With r2SCAN+rVV10 with HSE06 band edges, we obtain for Sm on Cd's site in Cd2ZnTe3 in Cc (site 4a at 0 0.08 0) (remark: 4f levels left out) a (+1/0) level relative to the valence band maximum of 1.75 eV and a (+1/0) level's depth below the conduction band minimum of 0.01 eV.

With r2SCAN with HSE06 band edges, we obtain for a F dopant on a S site (F_S) in Sr2ScGaS5 in Cmc2_1, #36 (4a position with (x, y, z) = (0, 0.35, 0.68)) (remark: further charges may be stable) a (+1/0) level relative to the valence band maximum of 2.64 eV and a (+1/0) level's depth below the conduction band minimum of 0.29 eV.

With r2SCAN with HSE06 band edges, we obtain for As on Si's site in BaSi4O9 in P-6c2 (site 6k at 0.45 0.03 0.25) a 300 K emission peak width (FWHM) for capture of a CBM electron by the 0 charge state of 0.93 eV.

With r²SCAN, we obtain for a neutral Mn monovacancy (V_Mn) in Mn4GaGeC2 in P-6m2, #187 (2g (0, 0, 0.34), manganese-rich growth) a defect formation energy without geometry optimisation of 1.90 eV and a change in total magnetization of -2.4 Bohr magnetons.

Calculations on La2PbAt2 in P-3m1 with r2SCAN+rVV10 yield a La–Pb nearest-neighbor distance of 3.24 angstrom and a La–At nearest-neighbor distance of 3.41 angstrom.

Calculations on a native Zr interstitial (Zr_i) in zirconium oxide sulfide in P2_13, #198 with r2SCAN with HSE06 band edges yield a (+4/+3) level relative to the valence band maximum of 0.86 eV, a (+4/+3) level's depth below the conduction band minimum of 2.68 eV, a (+3/+2) level relative to the valence band maximum of 1.74 eV, a (+3/+2) level's depth below the conduction band minimum of 1.80 eV, a (+2/+1) level relative to the valence band maximum of 2.56 eV and a (+2/+1) level's depth below the conduction band minimum of 0.99 eV.

With r²SCAN, we obtain for the Cl-Y pair (Cl_O–Y_Zr) in monoclinic zirconium oxide in P2_1/c, #14 (remark: the host may rearrange around Cl_O–Y_Zr(+2)) a (+4/+2) level relative to the valence band maximum of -0.34 eV and a (+2/0) level relative to the valence band maximum of 0.00 eV.

Calculations on the Mg3NiO4(3 1 0) surface in Pm-3m, #221 (terminated by Mg2O2 over MgNiO2, from the bulk band edges) with r2SCAN+U yield an IP of 5.25 eV.

With r²SCAN, we obtain for the N-vacancy pair (N_O–V_O) in cubic yttrium(III) oxide (remark: N_O–v_O(+6) has rearranged away from the named sites; N_O–v_O(+6) may not be converged; N_O–v_O(+5) may not be converged) a (+6/+5) level relative to the valence band maximum of -0.53 eV.

Calculations on the CaMgAu(0 0 1) surface in Pnma, #62 (terminated by Ca over Au) with r²SCAN yield a surface energy γ of 0.85 J/m^2.

Calculations on a F dopant on an O site (F_O) in Mg3Nb2O8 in Cmce, #64 (16g site at (0.24, 0.12, 0.49), under growth conditions most favorable to the defect) with r2SCAN with HSE06 band edges (remark: further charges may be stable) yield an E_form at the VBM (q = +1) of -2.57 eV, an E_form at the VBM (q = 0) of 1.70 eV and an E_form at the VBM (q = -1) of 6.45 eV.

Calculations on the Fe5Ni3(2 2 1) surface in Cmmm, #65 (terminated by FeNi over Fe3Ni) with r²SCAN yield an azimuthally averaged tensile surface stress of 2.0 N/m.